First-principles data

## LuTe in P6̄m2, hexagonal, using the HfTe cell parameters
r²SCAN results
calculated bandgap: 0.00 eV

## Mn₃Ge in Pm3̄m, cubic, -3% axial strain in the [001] direction
WC results
calculated bandgap: 0.00 eV
lab value: unstrained Mn3Ge (phase not stated): band gap 0 eV (a metal, no gap)

## Ba₂CoZnO₂S₂ in P3m1, trigonal
HSEsol results
calculated bandgap: 2.88 eV

## CsGaCdCl6 in P312
MS2 results
calculated bandgap: 4.08 eV

## orthorhombic PdGe, biaxially strained by -1.2% in the (001) plane
BEEF-vdW results
calculated bandgap: 0.00 eV

## Ir₈Ni in I4/mmm, tetragonal, +1.5% uniaxial deformation along [100], cell otherwise fixed
r²SCAN results
calculated bandgap: 0.00 eV

## Cd₃SbCl₃ in Pm, monoclinic
DD-PBE0 results
calculated bandgap: 1.91 eV

## C6H2F4O2 in P21/c, +3% biaxial strain in the (010) plane
rVV10 results
calculated bandgap: 2.66 eV